Computed values

Task: estimate the PET-OMat-S (machine-learned potential) result for a neutral Ta-on-Zr antisite in Hf3Zr3TaN8 [R-3m] (supercell size: 30 atoms, reference: pure elements).
Answer: formation energy E_f 1.66 eV

Q: What does BEEF-vdW give for Pd2Cu7 [P-31m]?
A: The electronic density of states near the Fermi level (within about 0.2 eV) is 0.351 states/eV per atom.

Task: estimate the r2SCAN+D3(BJ)-ATM+SOC result for Mg5Rh4Ga2 (001) [P-1] (22.4 Å thick) (remark: doubtful: it includes the strain energy of another functional's geometry).
Answer: surface energy σ 1.87 J m-2

Q: What does r2SCAN meta-GGA give for a neutral Zr-site vacancy in CrTi2ZrN4 [I4/mmm] (simulation box of 32 atoms)?
A: The mean outward displacement of first-shell atoms from the defect site is 0.001 Å and the maximum displacement of a host atom from its unrelaxed position is 0.181 Å.